Simulation summary

Au-for-Pd substitution in amorphous Pd<sub>80</sub>Si<sub>20</sub> (averaged over sites) was studied in RPBE on r2SCAN geometries (remark: not checked against measurements; a learned potential made the glass; sites were chosen for an easy hop of the host's atom), where its impurity–vacancy binding energy with a neighboring V_Pd (positive values mean attraction) equals 0.04 eV and its jump barrier into an adjacent palladium vacancy equals 0.22 eV.